crystal; space group; system; functional; density of states N(E) averaged over approximately EF ± 0.2 eV [states/eV per atom]
Ti2NbAl3 (11-20) surface; #164; 9.0 Å thick film; r²SCAN; 0.824
Ba4Sr2Ca3 (010) surface; #12; 7.0 Å thick film; HSE; 1.398